Q: What does r2SCAN give for interstitial Ne in Ni31Si12 (space group P321) (remark: with one Ni atom pushed out of its site, with the framework broken)?
A: The E_bind (single Ne interstitial) is -4.46 eV.

Q: What does r2SCAN give for a Ne interstitial (Neᵢ) in orthorhombic Ag₃Sn (remark: with the framework broken)?
A: The E_bind (single Ne interstitial) is -3.14 eV.

Task: estimate the r2SCAN result for interstitial Ne in thortveitite-type Sc2Ge2O7 (space group C2/m).
Answer: E_bind (single Ne interstitial) -1.18 eV, ΔV on adding one Ne atom 3.8 Å³ and change in total cell magnetisation on addition of one neon atom 0.00 Bohr magnetons

Task: estimate the r2SCAN result for interstitial Ne in Pd5B (space group P21/c).
Answer: E_bind (single Ne interstitial) -4.79 eV, ΔV on adding one Ne atom 19.7 Å³ and change in total cell magnetisation on addition of one neon atom 0.00 Bohr magnetons

Q: What does r2SCAN give for a Ne interstitial (Neᵢ) in triclinic Ni₇PdSi₈ (space group P1̄) (remark: with the framework broken)?
A: The E_bind (single Ne interstitial) is -5.43 eV.

Q: What does r2SCAN+rVV10 give for a Ne interstitial (Neᵢ) in monoclinic Hg₂CdTe₃ (space group Cc)?
A: The E_bind (single Ne interstitial) is -0.40 eV, the ΔV on adding one Ne atom is 8.1 Å³ and the change in total cell magnetisation on addition of one neon atom is 0.00 Bohr magnetons.

Q: What does r2SCAN give for interstitial Ne in ZnMoN2 (space group P63mc)?
A: The E_bind (single Ne interstitial) is -3.95 eV, the ΔV on adding one Ne atom is 8.5 Å³ and the change in total cell magnetisation on addition of one neon atom is 0.00 Bohr magnetons.

Q: What does r2SCAN+rVV10 give for a Ne interstitial (Neᵢ) in tetragonal ordered Hg₀.₄Cd₀.₄Zn₀.₂Te (space group I4̄m2)?
A: The E_bind (single Ne interstitial) is -0.43 eV, the ΔV on adding one Ne atom is 8.0 Å³ and the change in total cell magnetisation on addition of one neon atom is 0.00 Bohr magnetons.

Task: estimate the r2SCAN+rVV10 result for a Ne interstitial (Neᵢ) in cubic ordered Cd₀.₂₅Zn₀.₇₅Te (space group P4̄3m).
Answer: E_bind (single Ne interstitial) -0.70 eV, ΔV on adding one Ne atom 9.4 Å³ and change in total cell magnetisation on addition of one neon atom 0.00 Bohr magnetons

Task: estimate the r2SCAN result for interstitial Ne in Ni2B (space group I4/mcm) (remark: with the framework broken).
Answer: E_bind (single Ne interstitial) -8.29 eV

Task: estimate the r2SCAN result for a Ne interstitial (Neᵢ) in rhombohedral NbV₂C₂ (space group R3̄m).
Answer: E_bind (single Ne interstitial) -6.27 eV, ΔV on adding one Ne atom 13.5 Å³ and change in total cell magnetisation on addition of one neon atom 0.00 Bohr magnetons

Task: estimate the r2SCAN result for a Ne interstitial (Neᵢ) in rhombohedral Zr₅C₃N₂ (space group R3̄m).
Answer: E_bind (single Ne interstitial) -6.71 eV, ΔV on adding one Ne atom 13.8 Å³ and change in total cell magnetisation on addition of one neon atom 0.00 Bohr magnetons

Q: What does r2SCAN give for a Ne interstitial (Neᵢ) in tetragonal Ta₃Ge (space group I4̄)?
A: The E_bind (single Ne interstitial) is -6.45 eV, the ΔV on adding one Ne atom is 12.7 Å³ and the change in total cell magnetisation on addition of one neon atom is 0.00 Bohr magnetons.